DFT results

short-circuited TiN(111)/Hf0.5Zr0.5O2(001)/TiN(111) capacitor with a polar Pca2_1 film and Ti-terminated electrodes, 8 cation planes thick, ordered alloy, rock-salt TiN strained to fit the film, abrupt single-domain model, polarization counted from cubic fluorite, with 1/2 O removed and 1/2 N added for each outermost cation at its top interface, polarized away from the top interface, at the interface that the polarization points toward / r²SCAN+rVV10 (remark: not checked against measurements; the film became distorted at an interface; the film reconstructed here) / number of contacts per unit area between film O and electrode Ti atoms 22.7 per nm² / min. contact length (film O to electrode Ti) 2.09 angstrom / average length of interfacial contacts between O atoms of the film and Ti atoms of the electrode 2.18 angstrom / number of contacts per unit area between film Hf and electrode Ti atoms 12.6 per nm² / min. contact length (film Hf to electrode Ti) 2.86 angstrom / average length of interfacial contacts between Hf atoms of the film and Ti atoms of the electrode 3.27 angstrom